Calculated properties

transition-state theory on RPBE//r2SCAN+rVV10 predicts that the etch step (*Si)SiBr3 → *SiBr + SiBr2(g) (SiBr2 leaving; once the site has reacted with 2 HBr) on (2×1) Si(100) with Br on every dimer atom, one each (1.18 nm² supercell) (remark: r2SCAN+rVV10 missed its lab check on barriers; includes the strain of a crowded layer) has a log10(k [s⁻¹]) of the activated step at 25 °C of 0.6, a log10(k [s⁻¹]) of the activated step at 250 °C of 6.1 and a log10(k [s⁻¹]) of the activated step at 600 °C of 9.0. transition-state theory on rev-vdW-DF2//r2SCAN+rVV10 predicts that the reaction O-H* + InMe3 → O-InMe2* + CH4 (first ligand exchange) on hydroxylated α-Al2O3(0001) with 15.3 bridging OH/nm² (1.37 nm² supercell) (remark: r2SCAN+rVV10 missed its lab check on barriers) has a log10 of the rate constant in s⁻¹ from the adsorbed state at 300 °C of 5.0 and a log10 of the rate constant in s⁻¹ from the adsorbed state at 400 °C of 6.2. transition-state theory on HSE06-D3(BJ)//r2SCAN+rVV10 with a ωB97M-V cluster correction gives the etch step (*O)3Si(OH) + H2O(g) + H2O(g) → (*O)2Si(OH)2 + *OH + H2O(g) (H2O breaking the Si-O back bond, with a second H2O as the proton's relay) on a-SiO2 (4.1 OH/nm²) (initial d(Si-O) = 1.60, 1.63, 1.64, 1.64 Å at the reacting Si, 1.64 Å bond broken, cell area 1.45 nm²) (remark: r2SCAN+rVV10 missed its lab check on barriers; a higher saddle may lie on the way; one patch of a glass that a learned potential made; one site of one small amorphous model; the surface is metastable, as it has a lower form) a log10 of the rate constant in s⁻¹ for reaction from the adsorbed state at 25 °C of -14.4, a log10 of the rate constant in s⁻¹ for reaction from the adsorbed state at 250 °C of -3.5 and a log10 of the rate constant in s⁻¹ for reaction from the adsorbed state at 600 °C of 2.3. transition-state theory on ωB97M-V//r2SCAN+rVV10 gives the reaction Si-H* + SiH2Cl2 → Si-SiH2Cl* + HCl (ligand exchange on a hydrogen-ended surface) on H-terminated Si0.5Ge0.5(100)-(2×1) with one H per dimer atom (1.22 nm² supercell) (remark: not checked against measurements; one random arrangement of the alloy) a log10 of the rate constant in s⁻¹ from the adsorbed state at 300 °C of -5.2 and a log10 of the rate constant in s⁻¹ from the adsorbed state at 400 °C of -2.5. transition-state theory on ωB97M-V//r2SCAN+rVV10 gives the reaction O-H* + Hf(OiPr)4 → O-Hf(OiPr)3* + iPrOH (first ligand exchange) on hydroxylated monoclinic HfO2(-111), with 2.3 terminal OH and 2.3 bridging OH per nm² (1.31 nm² cell) (remark: r2SCAN+rVV10 missed its lab check on barriers; the products lie above the transition state) a log10 of the rate constant in s⁻¹ from the adsorbed state at 100 °C of 4.1, a log10 of the rate constant in s⁻¹ from the adsorbed state at 200 °C of 5.9, a log10 of the rate constant in s⁻¹ from the adsorbed state at 300 °C of 7.1 and a log10 of the rate constant in s⁻¹ from the adsorbed state at 400 °C of 8.0. transition-state theory on RPBE//r2SCAN+rVV10 predicts that the etch step *AlCl2 + *Cl → AlCl3(g) (the Al is an adatom, and takes Cl from the terrace) on Al(111) with 0.9 Cl per nm² on its terrace (1.10 nm² cell) (remark: not checked against measurements; the products lie above the transition state) has a log10(k [s⁻¹]) of the activated step at 25 °C of 11.0, a log10(k [s⁻¹]) of the activated step at 250 °C of 11.6 and a log10(k [s⁻¹]) of the activated step at 600 °C of 12.0. transition-state theory on ωB97M-V//r2SCAN+rVV10 predicts that the ligand transfer F* + Hhfac → hfac* + HF, which hands hfac to a top Zr atom (originally bonded to 6 F) on (100)-oriented β-ZrF4 surface (1.54 nm² supercell) (remark: r2SCAN+rVV10 missed its lab check on barriers; the products lie above the transition state) has a log10 of the rate constant (s⁻¹) from the adsorbed state at 150 °C of 6.2, a log10 of the rate constant (s⁻¹) from the adsorbed state at 250 °C of 7.5 and a log10 of the rate constant (s⁻¹) from the adsorbed state at 350 °C of 8.3. transition-state theory on rev-vdW-DF2//r2SCAN+rVV10 predicts that the reaction SnH3* → SnH* + H2(g) (elimination from an adsorbed fragment; the group's H leaves with one of its own H atoms) at the two atoms of one dimer (Ge-SnH3 and Ge-H) on otherwise H-saturated Ge(001)(2×1) (2.56 nm² supercell) (remark: not checked against measurements; a higher saddle may lie on the way; a lower path may exist; the surface rearranged as it relaxed) has a common logarithm of the reaction rate constant over the barrier (s⁻¹) at T = 300 °C of 2.8, a common logarithm of the reaction rate constant over the barrier (s⁻¹) at T = 400 °C of 4.3 and a common logarithm of the reaction rate constant over the barrier (s⁻¹) at T = 500 °C of 5.4. transition-state theory on ωB97M-V//r2SCAN+rVV10 gives the reaction O-HfCl3* + H2O → O-HfCl2(OH)* + HCl (co-reactant's ligand exchange; following O-H* + HfCl4 → O-HfCl3* + HCl; the grafted Hf is bonded to one O and two OH of the surface) on hydroxylated hexagonal La2O3(0001) at a coverage of 10.0 OH per nm² (1.20 nm² supercell) (remark: r2SCAN+rVV10 missed its lab check on barriers; a higher saddle may lie on the way; a lower path may exist; the barrier may be largely the molecule's release from another site) a log10 of the rate constant in s⁻¹ from the adsorbed state at 400 °C of -1.1. transition-state theory on HSE06-D3(BJ)//r2SCAN+rVV10 predicts that the reaction Ga(CH3)2* + H* → GaCH3* + CH4(g) (elimination from an adsorbed fragment; the group's CH3 leaves with the other site's H) at two bonded surface atoms (Ga-H and N-Ga(CH3)2) on otherwise clean GaN(10-10) (1.32 nm² cell) (remark: not checked against measurements) has a common logarithm of the reaction rate constant over the barrier (s⁻¹) at T = 700 °C of 1.4, a common logarithm of the reaction rate constant over the barrier (s⁻¹) at T = 900 °C of 3.5 and a common logarithm of the reaction rate constant over the barrier (s⁻¹) at T = 1100 °C of 5.0. transition-state theory on r2SCAN+rVV10 predicts that the etch step *RuO + *Cl → RuOCl(g) (the Ru is an adatom, and takes Cl from the terrace) on Ru(0001) bearing 4.0 terrace Cl per nm² (1.01 nm² supercell) (remark: not checked against measurements; a higher saddle may lie on the way; the products lie above the transition state) has a log10(k [s⁻¹]) of the activated step at 25 °C of 5.8, a log10(k [s⁻¹]) of the activated step at 250 °C of 8.7 and a log10(k [s⁻¹]) of the activated step at 600 °C of 10.3. transition-state theory on HSE06-D3(BJ)//r2SCAN+rVV10 predicts that the reaction S (adatom) + Si (top layer) → S (top layer) + Si (adatom) (an adatom's exchange into the top layer) on clean silicon (001) 2×1 surface under an equibiaxial in-plane strain of +1.5% (2.44 nm² supercell) (remark: not checked against measurements; a bare dimer is flat rather than buckled in some state; a higher saddle may lie on the way; a structure isn't fully relaxed; its electronic state is in doubt; on this stretched face a flat dimer may be lower; the path was followed in a higher electronic state) has a common logarithm of the reaction rate constant over the barrier (s⁻¹) at T = 400 °C of -1.1, a common logarithm of the reaction rate constant over the barrier (s⁻¹) at T = 600 °C of 2.2, a common logarithm of the reaction rate constant over the barrier (s⁻¹) at T = 800 °C of 4.3 and a common logarithm of the reaction rate constant over the barrier (s⁻¹) at T = 1000 °C of 5.7. transition-state theory on HSE06-D3(BJ)//r2SCAN+rVV10 gives the reaction P (adatom) + Ge (top layer) → P (top layer) + Ge (adatom) (an adatom's exchange into the top layer) on clean Si(001)-(2×1) with a top layer of Ge (2.36 nm² supercell) (remark: not checked against measurements; its electronic state is in doubt) a common logarithm of the reaction rate constant over the barrier (s⁻¹) at T = 400 °C of 7.7, a common logarithm of the reaction rate constant over the barrier (s⁻¹) at T = 600 °C of 8.9, a common logarithm of the reaction rate constant over the barrier (s⁻¹) at T = 800 °C of 9.6 and a common logarithm of the reaction rate constant over the barrier (s⁻¹) at T = 1000 °C of 10.2. transition-state theory on HSE06-D3(BJ)//r2SCAN+rVV10 with a ωB97M-V cluster correction gives the reaction H* + H* → H2(g) (recombinative desorption) at two bonded surface atoms (Ge-H and Sn-H) on Ge(110) surface with H termination (1.36 nm² supercell) (remark: r2SCAN+rVV10 missed its lab check on barriers; a higher saddle may lie on the way; the surface rearranged as it relaxed) a common logarithm of the reaction rate constant over the barrier (s⁻¹) at T = 300 °C of -5.0, a common logarithm of the reaction rate constant over the barrier (s⁻¹) at T = 400 °C of -2.2 and a common logarithm of the reaction rate constant over the barrier (s⁻¹) at T = 500 °C of -0.2. transition-state theory on HSE06-D3(BJ)//r2SCAN+rVV10 with a ωB97M-V cluster correction predicts that the reaction N-H* + SiI4 → N-SiI3* + HI (first ligand exchange) on β-Si3N4(0001) with 6.0 surface NH2 and 6.0 surface NH species per square nanometre (1.50 nm² supercell) (remark: r2SCAN+rVV10 missed its lab check on barriers; a lower path may exist) has a log10 of the rate constant in s⁻¹ from the adsorbed state at 300 °C of 3.3 and a log10 of the rate constant in s⁻¹ from the adsorbed state at 400 °C of 4.5. transition-state theory on rev-vdW-DF2//r2SCAN+rVV10 gives the reaction Si (adatom) + Sb (top layer) → Si (top layer) + Sb (adatom) (an adatom's exchange into the top layer) on clean Si(001)-(2×1) with a top layer of Sb (2.36 nm² supercell) (remark: not checked against measurements) a common logarithm of the reaction rate constant over the barrier (s⁻¹) at T = 400 °C of 8.0, a common logarithm of the reaction rate constant over the barrier (s⁻¹) at T = 600 °C of 9.0, a common logarithm of the reaction rate constant over the barrier (s⁻¹) at T = 800 °C of 9.7 and a common logarithm of the reaction rate constant over the barrier (s⁻¹) at T = 1000 °C of 10.1.